## amorphous oxide with a metal composition of In:Ga:Zn = 2:3:1, Ga atom (bonded to 5 O; 3.73 Å from the defect) at an O vacancy holding one H (charge -1; as H on metal; the missing O was bonded to 2 In, 1 Ga and 1 Zn; nearest metals In at 1.7 Å, Zn at 2.2 Å, Ga at 2.3 Å, In at 3.1 Å and Ga at 3.4 Å)
HSE06 on r²SCAN geometries results
remark: such values missed their lab check; a learned potential made the glass; it may ionize in a larger cell; metals trap two of the electrons, and in HSE06 such forms are almost never as stable as charge +1
⁷¹Ga quadrupole coupling constant (C_Q): 13.3 MHz

## amorphous Ga-Zn oxide (Ga:Zn = 2:1), Ga atom (bonded to 4 O at 1.80 to 1.89 Å), defect-free, quenched sample 5
r2SCAN results
remark: such values missed their lab check; a learned potential made the glass; the sign means little, as η is near 1
⁷¹Ga quadrupole coupling constant (C_Q): -15.9 MHz
electric field gradient asymmetry parameter: 0.92

## amorphous ternary oxide containing gallium and zinc in a mole ratio of 5 to 1, Ga atom (bonded to 4 O; 3.01 Å from the defect) at interstitial H (charge -1; as a hydroxyl; nearest metals Ga at 2.4 Å, Ga at 2.5 Å, Ga at 2.9 Å, Ga at 3.0 Å and Ga at 3.2 Å)
r2SCAN results
remark: such values missed their lab check; a learned potential made the glass; metals trap two of the electrons; includes a lasting rearrangement of the glass; the sign means little, as η is near 1
⁷¹Ga quadrupole coupling constant (C_Q): -3.6 MHz
electric field gradient asymmetry parameter: 0.96

## amorphous ternary oxide containing gallium and zinc in a mole ratio of 1 to 1, Ga atom (neighbours O at 1.82, 1.83 and 1.93 Å; H at 1.63 Å; nearest metal Ga at 3.05 Å; 1.63 Å from the defect) at an O vacancy holding one H (charge +1; as H on metal; the missing O was bonded to 1 Ga and 2 Zn; nearest metals Ga at 1.7 Å, Zn at 2.0 Å, Zn at 2.2 Å, Zn at 2.9 Å and Zn at 3.8 Å)
LAK on r²SCAN geometries results
remark: such values missed their lab check; a learned potential made the glass
⁷¹Ga quadrupole coupling constant (C_Q): 15.4 MHz
electric field gradient asymmetry parameter: 0.57

## Ga2O3 in the amorphous state, Ga atom (bonded to 4 O; 3.96 Å from the defect) at an O vacancy holding two H (charge 0; as two H on metals; the missing O was bonded to 3 Ga; nearest metals Ga at 1.8 Å, Ga at 1.9 Å, Ga at 2.0 Å, Ga at 2.8 Å and Ga at 3.2 Å)
LAK on r²SCAN geometries results
remark: such values missed their lab check; a learned potential made the glass; the sign means little, as η is near 1
⁷¹Ga quadrupole coupling constant (C_Q): -8.7 MHz

## amorphous oxide with a metal composition of In:Ga:Zn = 1:1:2, Ga atom (bonded to 5 O; 3.32 Å from the defect) at an O vacancy (charge +2; the missing O was bonded to 4 In; nearest metals In at 2.3 Å, In at 2.4 Å, In at 2.4 Å, Zn at 2.8 Å and In at 3.3 Å)
LAK on r²SCAN geometries results
remark: such values missed their lab check; a learned potential made the glass; includes a lasting rearrangement of the glass
⁷¹Ga quadrupole coupling constant (C_Q): 16.8 MHz

## amorphous In-Ga-Zn oxide (In:Ga:Zn = 1:3:2), Ga atom (with a share of the trapped electrons; neighbours O at 1.85, 1.90 and 1.92 Å; nearest metal Ga at 2.44 Å; 1.75 Å from the defect) at an O vacancy (charge 0; the missing O was bonded to 1 In and 2 Ga; nearest metals Ga at 1.6 Å, Ga at 1.8 Å, In at 2.5 Å, Ga at 3.0 Å and Zn at 3.2 Å)
r2SCAN results
remark: such values missed their lab check; a learned potential made the glass; the sign means little, as η is near 1
⁷¹Ga quadrupole coupling constant (C_Q): -19.5 MHz
electric field gradient asymmetry parameter: 0.96

## amorphous ternary oxide containing indium and gallium in a mole ratio of 1 to 1, Ga atom (with a share of the trapped electrons; neighbours O at 1.90, 1.92 and 1.92 Å; nearest metal Ga at 3.08 Å; 1.56 Å from the defect) at an O vacancy with one H 2.6 Å away (charge -1; as H on metal; the missing O was bonded to 2 In and 1 Ga; the metals nearest to the vacant site are Ga at 1.6 Å, In at 1.9 Å, In at 2.0 Å, Ga at 3.6 Å and In at 3.7 Å)
LAK on r²SCAN geometries results
remark: such values missed their lab check; a learned potential made the glass; metals trap two of the electrons, and in HSE06 such forms are almost never as stable as charge +1
⁷¹Ga quadrupole coupling constant (C_Q): -14.5 MHz
electric field gradient asymmetry parameter: 0.66

## amorphous ternary oxide containing indium and gallium in a mole ratio of 1 to 2, Ga atom (bonded to 4 O; to 5 O without the defect; 3.72 Å from the defect) at an O vacancy with one H 3.4 Å away (charge +1; as H on metal; the missing O was bonded to 1 In and 3 Ga; the metals nearest to the vacant site are Ga at 1.8 Å, Ga at 2.0 Å, Ga at 2.2 Å, In at 2.7 Å and Ga at 3.3 Å)
HSE06 on r²SCAN geometries results
remark: such values missed their lab check; a learned potential made the glass
⁷¹Ga quadrupole coupling constant (C_Q): 12.8 MHz

## amorphous In-Ga-Zn oxide (In:Ga:Zn = 1:4:1), Ga atom (bonded to 4 O; 2.78 Å from the defect) at an O vacancy holding two H (charge 0; as two H on metals; the missing O was bonded to 1 In, 1 Ga and 1 Zn; nearest metals Zn at 2.1 Å, Ga at 2.2 Å, In at 2.6 Å, Ga at 2.8 Å and Zn at 3.1 Å)
LAK on r²SCAN geometries results
remark: such values missed their lab check; a learned potential made the glass; the sign means little, as η is near 1
⁷¹Ga quadrupole coupling constant (C_Q): 12.9 MHz

## amorphous oxide with a metal composition of In:Ga:Zn = 3:2:1, Ga atom (bonded to 4 O; 3.13 Å from the defect) at an O vacancy with one H 2.9 Å away (charge -1; as H on metal; the missing O was bonded to 1 In, 1 Ga and 2 Zn; the metals nearest to the vacant site are Ga at 1.7 Å, In at 1.9 Å, Zn at 2.2 Å, Zn at 2.3 Å and In at 3.6 Å)
LAK on r²SCAN geometries results
remark: such values missed their lab check; a learned potential made the glass; it may ionize in a larger cell; metals trap two of the electrons, and in HSE06 such forms are almost never as stable as charge +1; the sign means little, as η is near 1
⁷¹Ga quadrupole coupling constant (C_Q): 15.5 MHz

## amorphous oxide with a metal composition of In:Ga:Zn = 1:3:6, Ga atom (bonded to 4 O; 3.60 Å from the defect) at an O vacancy with one H 2.3 Å away (charge -1; as H on metal; the missing O was bonded to 1 Ga and 3 Zn; the metals nearest to the vacant site are Ga at 1.5 Å, Zn at 1.7 Å, Zn at 1.7 Å, Zn at 2.6 Å and In at 3.4 Å)
HSE06 on r²SCAN geometries results
remark: such values missed their lab check; a learned potential made the glass; metals trap two of the electrons, and in HSE06 such forms are almost never as stable as charge +1
⁷¹Ga quadrupole coupling constant (C_Q): -12.3 MHz

## amorphous ternary oxide containing indium and gallium in a mole ratio of 1 to 5, Ga atom (bonded to 4 O; 3.82 Å from the defect) at an O vacancy holding one H (charge +1; as H on metal; the missing O was bonded to 3 Ga; nearest metals Ga at 1.7 Å, Ga at 2.1 Å, Ga at 2.2 Å, Ga at 3.4 Å and Ga at 3.6 Å)
r2SCAN results
remark: such values missed their lab check; a learned potential made the glass; the structure isn't a minimum in HSE06
⁷¹Ga quadrupole coupling constant (C_Q): 25.1 MHz
electric field gradient asymmetry parameter: 0.76

## amorphous In-Ga-Zn oxide (In:Ga:Zn = 2:1:1), Ga atom (bonded to 4 O; 2.71 Å from the defect) at interstitial H (charge -1; as H on metal; nearest metals Ga at 1.6 Å, In at 2.6 Å, Ga at 2.7 Å, Zn at 2.7 Å and Ga at 2.8 Å)
LAK on r²SCAN geometries results
remark: such values missed their lab check; a learned potential made the glass; usually not the lowest form at this charge
⁷¹Ga quadrupole coupling constant (C_Q): 23.4 MHz

## amorphous oxide with a metal composition of In:Ga:Zn = 5:1:6, Ga atom (bonded to 5 O at 1.82 to 2.16 Å), non-defective cell, melt-quench realization 6
r2SCAN results
remark: such values missed their lab check; a learned potential made the glass
⁷¹Ga quadrupole coupling constant (C_Q): 16.7 MHz
electric field gradient asymmetry parameter: 0.79

## amorphous ternary oxide containing gallium and zinc in a mole ratio of 1 to 2, Ga atom (bonded to 5 O; 2.94 Å from the defect) at interstitial H (charge -1; as a hydroxyl; nearest metals Zn at 2.4 Å, Zn at 2.4 Å, Zn at 2.4 Å, Zn at 2.7 Å and Ga at 2.9 Å)
r2SCAN results
remark: such values missed their lab check; a learned potential made the glass; it may ionize in a larger cell; metals trap two of the electrons, and in HSE06 such forms are almost never as stable as charge +1; includes a lasting rearrangement of the glass
⁷¹Ga quadrupole coupling constant (C_Q): -19.4 MHz
electric field gradient asymmetry parameter: 0.29